Simulation summary

Formula; Symmetry; System; Theory; Remark; Result
cyclo[CCHCHCHCH] adsorbed on Mo/N-terminated β-Mo2N(001); -; -; rev-vdW-DF2; -; "net Bader charge on the adsorbate -0.97 e; work function change on adsorption (one adsorbate per 1.08 nm²) -0.17 eV; highest harmonic wavenumber of the adsorbate 3114 cm-1"
near-interface oxygen vacancy in a-HfO2/a-In2O3; -; 3.2 Å from interface 1 in a-HfO2, coordinated by 3 Hf; HSE06; "one site in one model; the defect moves or rebonds away from this site"; "net spin moment (charge state +2) 0.00 μB; shortest distance across the vacancy, Hf-Hf (charge state +2) 3.46 Å"
hydroxylated m-HfO2(-111) with terminal and bridging OH coverages of 2.3 and 2.3 nm⁻²; -; "C atom (in C12H14Hf; bonded to H, 2 C and Hf; one of 8 alike) of the adsorbed product of the step O-H* + O-Hf(MeCp)2(OMe)* → (O)2Hf(MeCp)2* + MeOH (earlier: Hf(MeCp)2Me(OMe) binds at O-H and loses Me as CH4), surface concentration Γ = 0.76 nm⁻²"; PBEsol ΔSCF on r2SCAN+rVV10 geometries; "not checked against measurements; the product may have lower forms"; core-level C 1s binding-energy shift (relative to C bonded to H, 2 C and Hf in gaseous Hf(MeCp)2Me(OMe), a mean over 4 such atoms) -0.18 eV
iridium oxide; P42/mnm, no. 136; Li atom occupying an Ir lattice site (LiIr), element-rich limits at μi = μi(pure element) or where a vacancy formation energy reaches zero, other compounds neglected; RPBE on r2SCAN geometries; not checked against measurements; "solution energy (Ir-rich, Li from bulk Li) -2.03 eV; solution energy (O-rich, Li from bulk Li) -3.86 eV"